{"compound": "HfZrTiSiO8", "space_group": "Imm2", "method": "LAK", "remark": "doubtful: it includes the strain energy of another functional's geometry", "ΔE_mix vs. Imm2 HfZrTi2O8 and Imm2 HfZrSi2O8 [meV per atom]": 3.880}